Simulation summary

At the HSE06 level, hexagonal Bi2Ge2Te5 [P-3m1] (remark: without spin-orbit coupling) shows a calculated band gap Eg of 0.93 eV.
At the Meep, on r2SCAN level, Fe₃Pd₁₃ [Amm2, #38] shows a contrast of the reticle's dense line/space pattern of 94.2 % and a mask ΔBF between two pitches of 14.4 nm.
At the r2SCAN+U level, dimanganese silicate [Pnma, #62] shows a mass density of 4.12 g cm⁻³ and a formation energy with respect to competing phases of -30 meV/atom. Experimentally, it has a density of 4.11 g/cm³ (orthorhombic, 298 K).
At the r2SCAN+rVV10 level, the BiSc₃S₆ (201̄) surface [P2₁/m, #11] shows a specific surface energy of 0.62 J/m^2.